First-principles data

PBEsol predicts that Sc2AsPSe6Te2 (space group P1) (remark: doubtful) has a mean electronic relative permittivity of 14.51 and a long-wavelength refractive index (mean over directions) of 3.809.